{"formula": "AlF3 (aluminium trifluoride)", "case": "Al primary knock-on atom (PKA), α-AlF3, coordination 6 (F), 176-atom cell at 0 K, knock-on direction ≈3° from [10-10] and 40° from the nearest bonded neighbour, miss distance 1.1 Å to the F atom 1.4 Å ahead, single run with 81 eV recoil energy", "xc": "r²SCAN", "remark": "not checked against measurements", "potential energy over the perfect crystal's (at the trajectory's highest frame) [eV]": 50.32}
{"formula": "Sb2Te3 (diantimony tritelluride)", "case": "Te primary knock-on atom (PKA), tetradymite structure, 3-fold coordinated by Sb, 140-atom supercell at 0 K, r2SCAN+rVV10 lattice constants, recoil ~3° from [0001] and 53° from a bond direction, impact parameter 2.3 Å with the Te atom 3.8 Å ahead, single trajectory at 11.9 eV recoil energy", "xc": "r²SCAN molecular dynamics", "potential energy over the perfect crystal's (at 884.1 fs) [eV]": 5.33, "potential energy over the perfect crystal's (at 1319.1 fs) [eV]": 4.06}
{"formula": "Si2N2O", "case": "recoiling N atom, sinoite structure, axes c < b < a, bonded to 3 Si, 200-atom cell at 0 K, kicked about 3° off [100], 59° from pointing at a bonded neighbour, on a line that passes 1.1 Å from the O atom 2.5 Å ahead, one trajectory after a recoil of 18.8 eV", "xc": "RPBE on r²SCAN geometries", "remark": "not checked against measurements", "potential energy over the perfect crystal's (at the trajectory's highest frame) [eV]": 14.65}
{"formula": "MoS2 (moly disulfide)", "case": "Mo primary knock-on atom (PKA), 2H phase, S coordination 6, 150 atoms, 0 K, r2SCAN+rVV10 a and c, Miller-Bravais recoil direction [0.69 0.31 -1 -0.51], 31° from the nearest bond, impact parameter 1.2 Å relative to the S atom 2.1 Å ahead, one trajectory, recoil energy 22.6 eV", "xc": "RPBE on r²SCAN geometries", "remark": "not checked against measurements", "potential energy over the perfect crystal's (at the trajectory's highest frame) [eV]": 16.91}